tetragonal CaCoNiAs2 in I-4m2, #119, (100)-oriented surface, 4.0 Å thick film by WC (remark: doubtful) → magnetic moment 0.00 μB/atom
Na2ThF6 in P-62m, (10-10) surface, 5.2 Å film by r2SCAN → electron affinity 0.96 eV
orthorhombic NbWS4 in Pmmn, #59 by PBE (remark: doubtful: it includes the strain energy of another functional's geometry) → formation energy -0.95 eV/atom
rock-salt PbTe, (110)-oriented surface, 11.5 Å thick film by r2SCAN → ionization potential 4.62 eV [experiment: PbTe (Fm-3m): ionisation energy 5 eV (photoemission threshold)]
rhombohedral Zr2W2C3 in R3m, #160, B-for-C substitution (site 2 of 3), 1 out of 12 by r2SCAN → density of states within about 0.4 eV of the Fermi level 0.350 states/eV per atom
orthorhombic TaWMo2Se8 in Pmm2, #25, neutral W on the Mo site (site 1 of 2), 24-atom simulation cell by PBE+D3(BJ) → mean outward shift of the defect site's first shell of neighbours 0.001 Å, largest shift of a host atom 0.021 Å
Nb3S3Te2Se, sheet by LDA → calculated band gap 0.00 eV
GeSb2Se2Te2 in R-3m by PBEsol → formation energy -0.07 eV/atom
trigonal NiAl2 in P-3m1, #164, Cd-for-Al substitution, Cd doping level: 12.5% by r2SCAN → lattice constant a 2.801 Å, lattice constant c 6.158 Å, mean distance from the doped site to its 3 nearest neighbours 2.649 Å, change in volume per atom 4.008 %
tetragonal Fe3Co2Ni in P4/mmm, #123, Pt-for-Ni substitution, Pt doping level: 25% by r2SCAN → density of states within about 0.4 eV of the Fermi level 0.579 states/eV per atom, spin polarisation near the Fermi level -56.36 %, net spin moment of the cell 52.86 μB, largest spin moment on one atom 3.128 μB
monoclinic CdSe2O5 in C2/c, #15, (001)-oriented surface, 5.2 Å thick film by PBEsol → calculated smallest direct gap 3.306 eV
Hf2CO in R-3m, neutral N interstitial, 28-atom cell by PBEsol → density of states within about 0.4 eV of the Fermi level 0.228 states/eV per atom